Calculated properties

the study of doping limits (r²SCAN, against HSE06's band edges) predicts that zinc-blende ZnS [F-43m] has an n-type Fermi-level limit below E<sub>C</sub> of 0.12 eV and a p-type pinning level E<sub>pin</sub> − E<sub>VBM</sub> of -0.36 eV.

DD-r²SCANH with spin-orbit coupling gives As9S7 [P1] a calculated bandgap energy of 2.52 eV.

r²SCAN+rVV10 predicts that PdGe<sub>4</sub>O<sub>4</sub> [F-43m] has a net spin moment of 0.00 μB per atom.

r2SCAN gives the (001) face of Ba<sub>2</sub>O(O<sub>2</sub>) [P4/nmm] a surface formation energy of 0.32 J m⁻².

the study of doping limits (r²SCAN, against HSE06's band edges) predicts that CuBS2 [Pna21] has a p-type pinning level E<sub>pin</sub> − E<sub>VBM</sub> of -0.57 eV and an n-type Fermi-level limit below E<sub>C</sub> of 1.95 eV.

r2SCAN predicts that IrPt [R-3m] has a crystallographic density D<sub>x</sub> of 21.84 g/cm^3, an atomization energy per atom of 6.31 eV per atom and a total density of states (TDOS) at E<sub>F</sub> of 1.232 per eV per atom.

r²SCAN, against HSE06's band edges gives interstitial H in InGa3O6 [Cm] a defect formation energy of the +1 hydrogen interstitial at the valence band edge with respect to gaseous H<sub>2</sub> of -2.36 eV.

r2SCAN gives the (110) surface of ZnF2·H2O [Cmcm] an ionization potential of 8.59 eV.

r²SCAN+rVV10 predicts that the (100) face of KLiAgSbSe<sub>4</sub> [I-4] has a surface formation energy of 0.32 J m⁻².

r2SCAN predicts that the (10-10) face of AcTiGe<sub>3</sub> [P6<sub>3</sub>/mmc] has a surface formation energy of 1.12 J m⁻².

r2SCAN gives the (131) surface of ThCoGe2 [Cmcm] (remark: on (131), next to Co) a dissociation barrier of adsorbed H<sub>2</sub> (r2SCAN) of 0.07 eV.

r²SCAN+rVV10 gives the (111) surface of Au3TaSe4 [P-43m] (remark: may be polar) a surface formation energy of 0.57 J m⁻².

r2SCAN predicts that Fe<sub>2</sub>RhPd [P4mm] has an atomic volume of 13.5 A^3/atom.

BEEF-vdW, on RPBE's structures predicts that the (111) face of Pd<sub>5</sub>Se<sub>4</sub> [P2] has an adsorption energy ΔE_C calculated with the BEEF-vdW functional of 2.72 eV, a CH<sub>3</sub> adsorption energy (BEEF-vdW) of 0.47 eV and a BEEF-vdW adsorption energy of C relative to that of CH<sub>3</sub> of 2.24 eV.

r²SCAN+rVV10, against HSE06's band edges gives interstitial H in KNaCdTe2 [Cmc21] a donor energy level below the bottom of the conduction band of 0.88 eV, an acceptor level above the VBM of 1.22 eV, a trap depth of the deepest defect level, relative to the nearest band edge of 0.88 eV and a defect formation energy of the +1 hydrogen interstitial at the valence band edge with respect to gaseous H<sub>2</sub> of 0.78 eV.

r2SCAN predicts that Ni<sub>8</sub>Be<sub>8</sub>H [P4/mmm] has an atomic volume of 8.4 A^3/atom.